Computed values

When bismuth magnesium titanate in P1 is calculated with r2SCAN meta-GGA, the mean Bader basin volume V<sub>Bader</sub> of Bi is 19.6 Å³, the mean Bader basin volume V<sub>Bader</sub> of Mg is 4.8 Å³, the mean Bader basin volume V<sub>Bader</sub> of Ti is 7.4 Å³ and the mean Bader basin volume V<sub>Bader</sub> of O is 14.2 Å³.
When Li<sub>2</sub>Ag<sub>2</sub>MgCl<sub>6</sub> in C2/m is calculated with r2SCAN meta-GGA, the energy above the ground-state hull is 21 meV per atom, the cohesive energy per atom is 3.23 eV per atom and the crystal density is 3.43 g/cm^3.